First-principles data

With r2SCAN, we obtain for a Zn atom (bonded to 4 O; 3.79 Å from the defect) at an O vacancy holding one H (charge +1; as H on metal; the missing O was bonded to 1 In and 4 Zn; nearest metals Zn at 1.8 Å, Zn at 2.2 Å, In at 2.2 Å, Zn at 2.6 Å and Zn at 2.7 Å) in amorphous oxide of In and Zn in the atomic ratio 1:5 (remark: not checked against measurements; a learned potential made the glass; without the cell's charged background, about 0.2 eV higher per unit of positive charge; with the core hole its sign may differ) a ΔE_B(Zn 1s, initial state) with respect to the pristine-film Zn average of 0.21 eV and an initial-state Zn 1s core-level binding energy shift relative to the same atom in the defect-free structure of -0.16 eV. With rev-vdW-DF2, we obtain for Si2Cl6 adsorbed on the O-precovered (9.7 nm⁻²), Si-terminated (112) surface of tetragonal MoSi2 (lateral cell area: 1.24 nm²) (remark: the surface itself rearranges; the layer rearranges into a lower form than its reference; the search may have missed a lower arrangement of the layer; may include a further rebuilding of the surface) a length of the longest Cl-Si bond within the adsorbed species of 2.06 Å and a silicon–silicon bond length in the adsorbate of 2.37 Å. With PBEsol on r2SCAN+rVV10 geometries, we obtain for a free-standing (100) film of 8 cation layers cut from tetragonal (P42/nmc) HfO2 (indexed on a 3.6 × 3.6 × 5.2 Å cell, with 1 × (3 O replaced by 2 N) on each face per 37 Å² cell) (remark: not checked against measurements; it may have no barrier to the lower form; only metastable) a specific surface energy (mean of both faces, relative to the crystal and free NH3 and H2O at 0 K) of 3.25 J m-2, a total energy referenced to the monoclinic (P21/c) bulk crystal and isolated NH3 and H2O at T = 0 K of 1067.3 meV per cation and a vacuum-level difference ΔE_vac between the two sides (absolute value) of 0.00 eV. Calculations on the reaction MoO2Cl2 → MoO2Cl* + Cl* at a full inhibitor layer of 1-hexyne (bound by BuCCH → C6H9* + ½ H2; 5.6 per nm²) on clean TiN(100) surface (10 Pa gas pressure, 1.78 nm² cell) with transition-state theory on rev-vdW-DF2//r2SCAN+rVV10 (remark: not checked against measurements; from a constrained structure, not a true saddle; the top may be a constrained point on the way into the layer; with estimated vibrations) yield a log10 of net reaction events per site per second at 250 °C, disregarding competing reactions of -4.9, a log10 of net reaction events per site per second at 400 °C, disregarding competing reactions of -3.9 and a log10 of net reaction events per site per second at 550 °C, disregarding competing reactions of -3.2.